Co2ZrSnH6 (Amm2), spins ferromagnetic by optB86b-vdW (remark: doubtful) → largest atomic spin magnetic moment 0.220 Bohr magnetons
monoclinic CdMnTe2 (Cm) by r2SCAN meta-GGA → largest atomic spin magnetic moment 4.314 Bohr magnetons
orthorhombic Cr2SnO6 (Aea2) by PBE+U → largest atomic spin magnetic moment 2.330 Bohr magnetons
K2NaMn2O4 (Fddd) by r2SCAN meta-GGA → largest atomic spin magnetic moment 4.100 Bohr magnetons
cubic ZnFeCr4S8 (F-43m) by DFT (PBEsol) (remark: not the ground state) → largest atomic spin magnetic moment 3.051 Bohr magnetons
orthorhombic Gd5Ni6In11 (Cmmm) by PBE+U → largest atomic spin magnetic moment 6.930 Bohr magnetons
Mg4Fe6O13 (Fmm2) by PBE+U → largest atomic spin magnetic moment 4.200 Bohr magnetons
rhombohedral EuSrAsI (R3m), +4.5% shear strain between [1-100] and [0001] by HSEsol → largest atomic spin magnetic moment 6.730 Bohr magnetons